Fe2IrZn (Cmmm, orthorhombic) was studied in GGA-PBEsol, where its a-axis lattice constant equals 5.123 Å, its cell length b equals 7.412 Å and its c lattice constant equals 2.615 Å.